DFT results

PbCdSe2 in R-3m was studied in DFT-PBEsol, where its Voigt–Reuss–Hill shear modulus equals 24.68 GPa, its E_Hill equals 65.44 GPa, its c11 equals 93.99 GPa, its c12 equals 45.95 GPa and its c13 equals 49.05 GPa.